r2SCAN+U predicts that ZnCrP2O7 (space group P-1) (at a temperature of 600 K) has an a-axis lattice thermal conductivity of a single 100 nm grain of 1.7 W/m-K, a b-axis lattice thermal conductivity of a single 100 nm grain of 2.0 W/m-K and a κ_L ∥ c (within one 100 nm grain) of 1.4 W/m-K.
r²SCAN predicts that sibirskite (CaBO2(OH)) (at a temperature of 300 K) has an a-axis lattice thermal conductivity of a single 100 nm grain of 4.5 W/m-K, a b-axis lattice thermal conductivity of a single 100 nm grain of 3.8 W/m-K and a κ_L ∥ c (within one 100 nm grain) of 3.7 W/m-K.
r2SCAN+rVV10 predicts that Sb4Te3 (space group R-3m) (at a temperature of 300 K) (remark: metallic, and in good metals electrons carry most of the heat; the lattice part leaves out scattering by electrons, so may be too high) has an a-axis lattice thermal conductivity of a single 100 nm grain of 1.8 W/m-K, a b-axis lattice thermal conductivity of a single 100 nm grain of 1.8 W/m-K and a κ_L ∥ c (within one 100 nm grain) of 0.49 W/m-K.
r2SCAN+U gives MgNiSiO4 olivine (at a temperature of 600 K) an a-axis lattice thermal conductivity of a single 100 nm grain of 2.6 W/m-K, a b-axis lattice thermal conductivity of a single 100 nm grain of 5.0 W/m-K and a κ_L ∥ c (within one 100 nm grain) of 5.3 W/m-K.
r²SCAN predicts that Ca2LaTaN4 (space group Pmn21) (at a temperature of 300 K) has an a-axis lattice thermal conductivity of a single 100 nm grain of 5.8 W/m-K, a b-axis lattice thermal conductivity of a single 100 nm grain of 3.2 W/m-K and a κ_L ∥ c (within one 100 nm grain) of 6.7 W/m-K.
r²SCAN gives SrMnSn (space group P4/nmm) (at 300 K) an a-axis lattice thermal conductivity of a single 100 nm grain of 3.4 W/m-K, a b-axis lattice thermal conductivity of a single 100 nm grain of 3.4 W/m-K and a κ_L ∥ c (within one 100 nm grain) of 1.7 W/m-K.
r²SCAN predicts that chalcocyanite (CuSO4) (at a temperature of 300 K) has an a-axis lattice thermal conductivity of a single 100 nm grain of 2.4 W/m-K, a b-axis lattice thermal conductivity of a single 100 nm grain of 2.2 W/m-K and a κ_L ∥ c (within one 100 nm grain) of 1.6 W/m-K.
r²SCAN predicts that Sr7Zr(BO3)6 (space group R-3) (at a temperature of 300 K) has an a-axis lattice thermal conductivity of a single 100 nm grain of 0.91 W/m-K, a b-axis lattice thermal conductivity of a single 100 nm grain of 0.91 W/m-K and a κ_L ∥ c (within one 100 nm grain) of 1.2 W/m-K.